DFT results

Calculations on Cd3TeSe2 (Fdd2, orthorhombic) with G0W0 with spin-orbit coupling yield a computed electronic band gap of 1.49 eV. Calculations on Au11V6O26 (P-1) with r2SCAN+U yield a ΔEf of -1.09 eV atom⁻¹. Calculations on CaLaAl3O7 (P21, monoclinic) with HSE06 hybrid DFT yield a magnetization M of 0.00 Bohr magnetons per atom. Calculations on ordered LiTa0.125Nb0.875O3 (R3, rhombohedral) with HSE06 hybrid DFT yield a computed electronic band gap of 5.15 eV. With spin-polarised G0W0 from HSE06, we obtain for Sr2La2Cr3MoO12 (C2/m, monoclinic) (start: HSE06) a height of the lowest empty d state above the conduction band bottom from one-shot GW on top of HSE06 of 0.00 eV. With r2SCAN meta-GGA, we obtain for Ni6Zn5Al (P2/m, monoclinic) a r2SCAN square-wire resistivity ρ (w = 8 nm, T = 300 K, any SOC correction included) of 15.2 micro-ohm cm, an electron Drude lifetime τD at T = 300 K from r2SCAN, with spin–orbit correction if any of 28.4 fs, a phonon-limited resistivity at 77 K from the Ziman formula (r2SCAN, including any spin-orbit correction) of 0.65 micro-ohm cm, an unscreened plasma frequency (r2SCAN, spin-orbit corrected where applicable) of 6.21 eV, a d ln ρe-ph/dT at T = 300 K (r2SCAN, SOC-corrected where applicable) of 0.367 % per K and a resistivity along the most resistive direction divided by that along the least resistive (r²SCAN, any spin-orbit correction included) of 2.01. Calculations on Li3UO4 (I4/mmm, tetragonal) with r2SCAN+U yield a magnetization M of 0.00 Bohr magnetons per atom. Calculations on B1 rubidium bromide with strained cells' levels (r2SCAN, without spin-orbit coupling) yield an electron DP constant of 1.5 eV. Calculations on Co3Ga (P63/mmc) with DFT (PBEsol) yield an average transport spin polarization P (phonon scattering only) of 74 %, a largest phonon-limited transport spin polarisation along any direction of 84 %, a magnitude of the mean phonon-limited current spin polarization of 74 % and an electron-phonon resistivity at 300 K along the direction of highest conductivity of 7.56 micro-ohm cm. With r2SCAN's bands fitted to HSE06's (with spin-orbit coupling), we obtain for KAgZrTe3 (P21/m, monoclinic) an E_CBM − E_VBM of the bands used (HSE06+SOC) of 0.45 eV. With DFT (PBEsol), we obtain for SmCuAl (P-62m) a shear modulus G of 37 GPa and a Young's modulus E of 97 GPa. Calculations on Ca3La3Au4 (Amm2) with r2SCAN, with independent particles yield a film k at 193 nm of 1.95 and a n_film(193 nm) of 1.38. Calculations on the MoNiP(11-21) surface (P-62m, hexagonal) (no spin) with r2SCAN meta-GGA yield a specific surface energy of 1.86 J/m². Calculations on lithium aluminum telluride (I-42d, tetragonal) with r2SCANh yield a computed minimum vertical gap between the valence and conduction bands of 3.25 eV, a computed band-gap energy (incl. SOC) of 3.03 eV, a volumetric mass density of 4.00 g/cm³ and a decomposition energy ΔEd (compound minus competing phases) of -59 meV/atom. Calculations on NaRh6As4 (P-6m2, hexagonal) with r2SCAN meta-GGA yield a width of the photon-energy range with indefinite permittivity of 0.00 eV, a chroma C* of 2, a CIE L* of 76, a CIELAB red–green component of 1, a CIELAB b* of -2 and a minimum plasma energy over polarizations of 2.60 eV. With r2SCAN meta-GGA, we obtain for the (001) surface of LaGaTe2 (P21/m) a specific surface energy of 0.43 J/m². Calculations on Ag2Cu2TiS4 (I-42m, tetragonal) with PBEsol, with HSE06's band energies (remark: not converged) yield an electron mobility along the c axis of a tetragonal, trigonal or hexagonal crystal of 52 cm²/(V s) and an ambipolar carrier mobility of 50 cm²/(V s). Calculations on Gd3As2Te (C2/m, monoclinic) with HSE06 hybrid DFT yield a computed electronic band gap of 0.00 eV. With G0W0 from r2SCAN (with r2SCAN's spin-orbit coupling added), we obtain for ordered InSe0.5S0.5 (P-6m2, hexagonal) a computed lowest direct energy gap at the G0W0 level including spin–orbit interaction of 1.57 eV and a computed minimum direct gap minus fundamental gap from G0W0 with spin-orbit coupling of 0.00 eV. With r2SCAN+rVV10, we obtain for Li3Sn4Se8 (R-3m, rhombohedral) (element: Sn) a site-to-site spread in ¹¹⁹Sn isomer shift (δ_max − δ_min) of 1.28 mm/s and a ΔEQ(¹¹⁹Sn) of 0.08 mm/s. With r2SCAN meta-GGA, we obtain for the molybdenum triboride(11-23) surface (R-3m, rhombohedral) a work function Φ of 4.67 eV. Calculations on the Pd4Cu3Al2(107) surface (I4/mmm, tetragonal) with DFT (PBEsol) yield a specific surface energy of 1.73 J/m². With HSE06 hybrid DFT, we obtain for Ti3MoN4 (Pm-3m, cubic) a maximum local magnetic moment of 0.77 μ_B and a magnetization of 0.17 T. Calculations on aluminum arsenide with HSEsol yield a ΔEf of -0.61 eV atom⁻¹. When AlAs (F-43m) is measured, the formation enthalpy is -27.8 kcal/mol (298 K).